DFT results

Within r2SCAN, lanthanum titanium gold germanide (La2TiAu3Ge4) in P-4m2, no. 115 is found to have a mean Bader basin volume (La) of 22.5 Å³, a mean Bader basin volume (Ti) of 12.8 Å³, a mean Bader basin volume (Au) of 24.4 Å³ and a mean Bader basin volume (Ge) of 19.8 Å³.

K2SiSe3 in C2/m was studied in HSE06, where its calculated band gap equals 2.77 eV.

Within r2SCAN, vanadium chromium arsenide (VCrAs4) in Cm, no. 8 is found to have a plasma frequency of 1.29 eV, a rms Fermi velocity of 2.09 ×10⁵ m/s, a resistivity times mean free path of 70.0 ×10⁻¹⁶ Ω m², a lowest plasma frequency of 0.98 eV, a highest plasma frequency of 1.67 eV and a resistivity times mean free path along best axis of 49.9 ×10⁻¹⁶ Ω m².

Within r2SCAN, barium magnesium arsenide (BaMg5As4) in P-3m1, no. 164 is found to have an electron density of states mass of 1.4 m_e, an effective density of conduction states at 300 K of 4.3e+19 per cm³, a distance to the next conduction band of 0.56 eV, a hole mass of 0.39 m_e, a hole density of states mass of 0.52 m_e and an effective density of valence states at 300 K of 9.5e+18 per cm³.

Within r²SCAN+rVV10, strontium indium arsenide (SrInAs) in P3m1, no. 156 is found to have a mean Bader charge (Sr) of 1.38 e, a mean Bader charge (In) of -0.02 e and a mean Bader charge (As) of -1.37 e.

Within r²SCAN+rVV10, Ge(NH3)2F4 in P21/c, no. 14 is found to have an electron mass (at 2° from [101]) of 0.47 m_e and an electron mass (across that direction) of 0.60 m_e.

Sr2PdAlO6 in R-3m was studied in r2SCAN, where its plasma frequency equals 1.22 eV, its rms Fermi velocity equals 1.84 ×10⁵ m/s, its resistivity times mean free path equals 62.2 ×10⁻¹⁶ Ω m², its lowest plasma frequency equals 0.11 eV, its highest plasma frequency equals 1.49 eV and its resistivity times mean free path along best axis equals 41.6 ×10⁻¹⁶ Ω m².

Ti2MnIn in P4/mmm was studied in r2SCAN (remark: metallic, and in good metals electrons carry most of the heat), where its bulk over shear modulus equals 1.74, its longitudinal sound speed equals 4.92 km/s, its transverse sound speed equals 2.80 km/s, its mean sound speed equals 3.12 km/s, its Debye temperature equals 362 K and its minimum lattice thermal conductivity equals 0.89 W/(m K).

Within r2SCAN, K2Mg5Sn3 intermetallic in I4/mmm, no. 139 is found to have a mean Bader charge (K) of 0.74 e, a mean Bader charge (Mg) of 1.43 e and a mean Bader charge (Sn) of -2.88 e.

Within r2SCAN, Rh5Ga2Al intermetallic in Pbam, no. 55 is found to have a states at the Fermi level of 0.57 per eV per atom.

titanium manganese silicide (Ti3Mn4Si4) in Immm, no. 71 was studied in r2SCAN, where its volume equals 13.8 Å³/atom.

VRh2Pt6 in C2/m was studied in r2SCAN, where its states at Fermi level with spin-orbit coupling equals 1.10 per eV per atom and its cohesive energy with spin-orbit coupling equals 5.37 eV/atom.